DFT results

compound	symmetry	case	method	remark	result
Ni(iPr-dad)2/purge/Al(CH3)3/purge/H2/purge cycle for thermal NiAl ALD on the Al/Ni-terminated NiAl(110) substrate	-	doses: 10 Pa for 2 s then 100 Pa for 10 s then 100 Pa for 10 s, with 5 s purges, iPr-dad: 1,4-diisopropyl-1,4-diazabutadiene	a mean-field microkinetic model on r²SCAN+rVV10//rev-vdW-DF2 (worse than guessing on published processes)	this model missed its lab check; the model has no sink for the precursor's carbon, so any that stays limits growth; no growth of NiAl, with solid AlN favoured; that may be false, as this functional puts deposition too far uphill; not yet steady	net Al growth per cycle (100 °C) 0.00 atoms/nm²; net Ni growth per cycle (100 °C) 0.012 atoms/nm²; net Al growth per cycle (200 °C) 0.012 atoms/nm²; net Ni growth per cycle (200 °C) 0.00 atoms/nm²; net Al growth per cycle (300 °C) 0.51 atoms/nm²; net Ni growth per cycle (300 °C) 0.0061 atoms/nm²
cubic Cu	Fm-3m, cubic	cleavage through a sheet of Li on Cu sites in the (111) plane, 4.52 Li atoms/nm² (1 per 4 primitive surface cells), charge-neutral supercell, cleaved between atomic layers 2.06 Å apart, Li on the relaxed cleavage surface	DFT (r2SCAN)	-	Bader charge of Li 0.87 e; shortest Li-Cu distance 2.654 Å; height of Li above the outermost host atom 0.81 Å
MoO(N(CH3)2)* decomposition to MoO* and N(CH3)2* over Mo(321)	-	-	harmonic transition-state theory on rev-vdW-DF2	this method missed its lab check on barriers	log10 of the forward rate constant in s⁻¹ (200 °C) 6.4; log10 of the forward rate constant in s⁻¹ (300 °C) 7.5; log10 of the forward rate constant in s⁻¹ (400 °C) 8.4; log10 of the backward rate constant in s⁻¹ (300 °C, per site at unit coverages) 3.2
diamond-cubic Ge	Fd-3m	Nb on Ge's site, in the growth that favours it most, with chemical potentials relative to the elements of -0.98 eV for Nb and 0 eV for Ge	r²SCAN with HSE06 band edges	an unsure finite-size correction; the defect may not keep this charge in a larger cell; not checked against measurements	formation energy with Fermi level at valence band top (charge -3) 6.36 eV
amorphous Al2O3 film surface with an areal OH density of 7.2/nm²	-	reaction O-H* + Ti(NMe2)4 → O-Ti(NMe2)3* + HNMe2 (Ti(NMe2)4 = tetrakis(dimethylamido)titanium), cell footprint 1.11 nm²	HSE06-D3(BJ)//r²SCAN+rVV10	not checked against measurements; one patch of a glass that a learned potential made; other bonds change too; the slab has a lower form	reaction energy (from the separated reactants to the separated products) -2.12 eV
amorphous oxide with a metal composition of In:Ga:Zn = 4:2:3	-	O atom (bonded to 1 In, 2 Ga and 1 Zn; 3.39 Å from the defect) at an O vacancy holding one H (charge -1; as H on metal; the missing O was bonded to 2 In and 1 Ga; nearest metals In at 1.9 Å, In at 2.1 Å, Ga at 2.9 Å, In at 3.1 Å and Ga at 3.2 Å)	LAK on r²SCAN geometries	such values missed their lab check; a learned potential made the glass; it may ionize in a larger cell; metals trap two of the electrons, and in HSE06 such forms are almost never as stable as charge +1; includes a lasting rearrangement of the glass	quadrupole coupling C_Q of ¹⁷O 1.80 MHz
SiCl4 adsorbed on OH-terminated amorphous Ta2O5 (4.7 OH nm⁻²)	-	molecular adsorbate, areal density 0.79 nm⁻²	ωB97M-V//r²SCAN+rVV10	not checked against measurements; one small patch, and a learned potential made the glass; the surface is metastable, as it has a lower form; at best metastable, as a reacted form is lower in r2SCAN+rVV10	adsorption energy (negative if bound) -0.71 eV
2H-AlN	-	N_{Al}, charge -2, spin 1, about Cs symmetry, nucleus: N with 3 Al at 1.79 to 1.80 Å, 2.76 Å from the atom with the most spin, mean of 2 alike	DD-PBE0 on HSE06 geometries	-	isotropic ¹⁴N hyperfine coupling a 5.92 MHz; axial ¹⁴N hyperfine coupling b (A∥ = a + 2b) 1.49 MHz; quadrupole coupling eQVzz/h of ¹⁴N -0.45 MHz; net spin on the atom (in its Voronoi cell) 0.053 electrons